DFT results

## HfNi₂Si₂ in I4/mmm
HISS+SOC results
theoretical energy gap: 0.00 eV

## NaScSe₂ in R3̄m
B3PW91 results
theoretical energy gap: 2.61 eV

## SiO2 in C2, -0.8% biaxial strain in the (010) plane
HSE06 results
theoretical energy gap: 7.52 eV
experimental value: unstrained SiO2 (quartz, P3121): band gap = 9.0 eV (approximate)

## ZrNbSn2Sb2 in P4mm
r²SCAN results
theoretical energy gap: 0.00 eV